Q: What does r2SCAN+rVV10 give for tetragonal CdPbSSe (space group I-4m2, tetragonal) (remark: doubtful: it includes the strain energy of another functional's geometry)?
A: The mixing energy relative to Pb₂SSe and Cd₂SSe in the P4/mmm structure is 29.73 meV atom⁻¹.